When In2Ge (P21/m) is calculated with DFT (PBEsol), the volume is 25.2 Å³/atom. We ran r2SCAN+U on VMoO3 (R3c) and found that its volume is 11.1 Å³/atom. We ran r2SCAN meta-GGA on Cr3Mn3In2 (P4/mmm) and found that its volume is 15.9 Å³/atom. We ran r2SCAN+U on LuMnBO5 (P21/c) and found that its volume is 10.4 Å³/atom. We ran r2SCAN+U on Li4Cu3NiO7F (R3m) and found that its volume is 8.7 Å³/atom. When Ga2AlSbTe6 (P1) is calculated with r2SCAN+rVV10, the volume is 31.8 Å³/atom. We ran r2SCAN meta-GGA on In2WN2 (P63/mmc) and found that its volume is 15.6 Å³/atom. When Sr2C2S (R-3m) is calculated with r2SCAN+rVV10, the volume is 22.8 Å³/atom. We ran r2SCAN+rVV10 on CoScVS4 (C2/m) and found that its volume is 17.8 Å³/atom. When V4Zn2N (Fd-3m) is calculated with r2SCAN meta-GGA, the volume is 11.9 Å³/atom. We ran r2SCAN meta-GGA on Cu2MoO3 (P3) and found that its volume is 13.3 Å³/atom. When Cr2Mn4GeSiC2 (Amm2) is calculated with r2SCAN meta-GGA, the volume is 11.6 Å³/atom.